Calculated properties

With SevenNet-l3i5 (machine-learned potential), we obtain for Pb$_2$OF$_5$ [C2/m] a bulk modulus of 34 GPa. Calculations on TiSiC2 [R3m] with PBEsol yield a bulk modulus of 189 GPa. With SevenNet-l3i5 (machine-learned potential), we obtain for CoCu [R$\bar{3}$m] a bulk modulus of 201 GPa. Calculations on Ir$_3$Pt [Pm$\bar{3}$m] (on the lattice of Ni3Pt) with PBEsol yield a bulk modulus of 896 GPa.